Within r²SCAN+rVV10 on r²SCAN geometries, the recoil ejection of SiCl2 from the surface of rearranged form of amorphous Si3N4 with NH2 and NH, then modified (added HCl: 6.9 per nm²) (kick along the outward normal to the group SiCl2 as a whole, which has 2 Si-N bonds to the surface and whose Si lies 4.09 Å below the highest atom, 1.16 nm² cell at 0 K) (remark: not checked against measurements; a learned potential made the glass) is found to have an unrelaxed binding energy of SiCl2 (cost of removal as a neutral unit, all atoms fixed) of 8.83 eV.
Within PBEsol on r²SCAN geometries, the recoil ejection of N from the surface of AlN(0001), with three F for every four top Al atoms (kick along the outward normal to the N atom, which has 4 N-Al bonds to the surface and lies 2.23 Å below the highest atom, 1.00 nm² cell at 0 K) (remark: not checked against measurements) is found to have an E_removal (neutral N to infinite separation, unrelaxed) of 11.18 eV.
Within HSE06 on r²SCAN geometries, the recoil ejection of O from the surface of bare alpha-Al2O3(0001) (kick 50° from the outward normal at a random open azimuth to the O atom, which has 3 O-Al bonds to the surface and lies 0.14 Å below the highest atom, 1.37 nm² cell at 0 K) (remark: not checked against measurements) is found to have an E_removal (neutral O to infinite separation, unrelaxed) of 8.97 eV.
The recoil ejection of Cu from the surface of initially clean Cu(111) with 9.1 H atoms added per nm² (kick along the outward normal to the Cu atom, which has 9 Cu-Cu and 2 Cu-H bonds to the surface and lies 0.93 Å below the highest atom, 0.66 nm² cell at 0 K) was studied in PBEsol on r²SCAN geometries (remark: the same calculation in r2SCAN missed its lab check on differences between elements' cohesive energies), where its E_removal (neutral Cu to infinite separation, unrelaxed) equals 5.28 eV.